Task: estimate the HSE06 on r2SCAN geometries result for a Ga atom (neighbours O at 1.85, 1.91 and 1.92 Å; nearest metal Zn at 2.86 Å; 1.73 Å from the defect) with the most spin in its sphere at an O vacancy with two H 2.3 and 2.4 Å away (charge +1; as H2; the missing O was bonded to 3 Ga; the metals nearest to the vacant site are Ga at 1.7 Å, Ga at 2.6 Å, Ga at 2.8 Å, Ga at 2.9 Å and Ga at 3.4 Å) in amorphous Ga-Zn oxide (Ga:Zn = 5:1) (remark: a learned potential made the glass; this form is never the stable one in HSE06).
Answer: s-like net spin within the atom's PAW radius 0.212 electrons, p-projected spin density integrated over the atomic PAW sphere 0.138 electrons and d spin density integrated over the atom's PAW sphere 0.001 electrons

Task: estimate the r2SCAN result for a Ga atom (neighbours O at 1.80, 1.82, 1.86 and 1.88 Å; nearest metal Zn at 2.72 Å; 4.77 Å from the defect) at an O vacancy holding one H (charge 0; as H on metal; the missing O was bonded to 2 Ga and 2 Zn; nearest metals Ga at 1.8 Å, Ga at 2.0 Å, Zn at 2.1 Å, Zn at 2.7 Å and Zn at 2.8 Å) in amorphous Ga-Zn oxide (Ga:Zn = 2:1) (remark: a learned potential made the glass; this form is never the stable one in HSE06).
Answer: s-like net spin within the atom's PAW radius 0.003 electrons, p-projected spin density integrated over the atomic PAW sphere 0.002 electrons and d spin density integrated over the atom's PAW sphere 0.001 electrons